With r2SCAN meta-GGA, we obtain for Mg3PtAu2Ga3 (P-62m, hexagonal) a dNN(Pt–Ga) of 2.59 Å, a dNN(Au–Ga) of 2.68 Å and a dNN(Mg–Pt) of 2.79 Å.
Calculations on EuSbO2Br (Cmcm, orthorhombic) with r2SCAN meta-GGA yield a principal component of the electric field gradient at the bromine site of 0.55 ×10²¹ V/m², a Br-site field-gradient asymmetry parameter of 0.14, a modulus of the bromine nuclear quadrupole coupling e²Qq/h of 4.11 MHz and a highest nuclear quadrupole resonance frequency of bromine of 2.06 MHz.
Calculations on TlPdRhF6 (P312) with r2SCAN meta-GGA yield a volume of 17.6 Å^3/atom.
With r2SCAN meta-GGA, we obtain for V3C2P (P6_3/mmc, hexagonal) an average Bader volume of V of 8.0 Å3, an average Bader volume of C of 10.8 Å3 and an average Bader volume of P of 16.4 Å3.